Computed values

Q: What does r²SCAN give for Hf2Ti3Ni2Os3 (Immm)?
A: The formation energy is -0.65 eV/atom.

Task: estimate the r²SCAN result for calcium stannate (R-3).
Answer: formation energy -2.49 eV/atom